Y₂Au₄ZnSi₃ (space group P4̄m2, no. 115) by r2SCAN meta-GGA => electric field gradient Vzz at Y 3.59 ×10²¹ V/m², EFG asymmetry parameter η at the Y site 0.70, electric field gradient Vzz at Zn -2.60 ×10²¹ V/m², EFG asymmetry parameter η at the Zn site 0.00, Zn quadrupolar coupling magnitude 7.66 MHz, highest zero-field quadrupole resonance frequency of the Zn nuclei 2.30 MHz
Ba₂FeWO₆ (space group R3̄m, no. 166) by r²SCAN+U => electric field gradient Vzz at Fe -17.5 ×10²¹ V/m², EFG asymmetry parameter η at the Fe site 0.02
ScNiSn (space group P6̄2m, no. 189) by r2SCAN meta-GGA => electric field gradient Vzz at Sc -1.29 ×10²¹ V/m², EFG asymmetry parameter η at the Sc site 0.51, Sc quadrupolar coupling magnitude 6.84 MHz, highest zero-field quadrupole resonance frequency of the Sc nuclei 1.43 MHz, electric field gradient Vzz at Sn -9.48 ×10²¹ V/m², EFG asymmetry parameter η at the Sn site 0.94
NiCuAuZn (space group Pmmm, no. 47) by r2SCAN meta-GGA => electric field gradient Vzz at Ni -2.41 ×10²¹ V/m², EFG asymmetry parameter η at the Ni site 0.76, Ni quadrupolar coupling magnitude 9.44 MHz, highest zero-field quadrupole resonance frequency of the Ni nuclei 5.15 MHz, electric field gradient Vzz at Cu -2.52 ×10²¹ V/m², EFG asymmetry parameter η at the Cu site 0.05
Sr₂Ag(AsO₄)₂ (space group C2/m, no. 12) by r2SCAN meta-GGA => electric field gradient Vzz at As 5.80 ×10²¹ V/m², EFG asymmetry parameter η at the As site 0.86, As quadrupolar coupling magnitude 43.6 MHz, highest zero-field quadrupole resonance frequency of the As nuclei 24.3 MHz
RuTa₂O₇F (space group Cmmm, no. 65) by r2SCAN meta-GGA => electric field gradient Vzz at Ru 10.0 ×10²¹ V/m², EFG asymmetry parameter η at the Ru site 0.95, Ru quadrupolar coupling magnitude 111 MHz, highest zero-field quadrupole resonance frequency of the Ru nuclei 29.7 MHz, electric field gradient Vzz at Ta -48.0 ×10²¹ V/m², EFG asymmetry parameter η at the Ta site 0.33
rubidium hypophosphite (space group Pnma, no. 62) by r2SCAN meta-GGA => electric field gradient Vzz at Rb 2.71 ×10²¹ V/m², EFG asymmetry parameter η at the Rb site 0.49, Rb quadrupolar coupling magnitude 8.74 MHz, highest zero-field quadrupole resonance frequency of the Rb nuclei 4.54 MHz, electric field gradient Vzz at P -1.94 ×10²¹ V/m², EFG asymmetry parameter η at the P site 0.23
C₉H₁₁ClFNPd (space group P1̄, no. 2) by r²SCAN+rVV10 => electric field gradient Vzz at N -5.04 ×10²¹ V/m², EFG asymmetry parameter η at the N site 0.09, N quadrupolar coupling magnitude 2.49 MHz, highest zero-field quadrupole resonance frequency of the N nuclei 1.92 MHz, electric field gradient Vzz at Cl -10.2 ×10²¹ V/m², EFG asymmetry parameter η at the Cl site 0.96
InF₂ (space group C2/m, no. 12) by r2SCAN meta-GGA => electric field gradient Vzz at In -21.6 ×10²¹ V/m², EFG asymmetry parameter η at the In site 0.27, In quadrupolar coupling magnitude 403 MHz, highest zero-field quadrupole resonance frequency of the In nuclei 66.7 MHz
TaRu (space group Cmmm, no. 65) by r2SCAN meta-GGA => electric field gradient Vzz at Ta 1.09 ×10²¹ V/m², EFG asymmetry parameter η at the Ta site 0.95, Ta quadrupolar coupling magnitude 83.8 MHz, highest zero-field quadrupole resonance frequency of the Ta nuclei 16.2 MHz, electric field gradient Vzz at Ru -1.76 ×10²¹ V/m², EFG asymmetry parameter η at the Ru site 0.26
V4W5Mo (space group C2/m) by r2SCAN meta-GGA => electric field gradient Vzz at Mo -2.43 ×10²¹ V/m², EFG asymmetry parameter η at the Mo site 0.21, Mo quadrupolar coupling magnitude 1.29 MHz, highest zero-field quadrupole resonance frequency of the Mo nuclei 0.384 MHz
Y2Al2GeSi (space group Amm2) by r2SCAN meta-GGA => electric field gradient Vzz at Al -1.91 ×10²¹ V/m², EFG asymmetry parameter η at the Al site 0.35, Al quadrupolar coupling magnitude 6.77 MHz, highest zero-field quadrupole resonance frequency of the Al nuclei 1.98 MHz, electric field gradient Vzz at Ge 5.91 ×10²¹ V/m², EFG asymmetry parameter η at the Ge site 0.82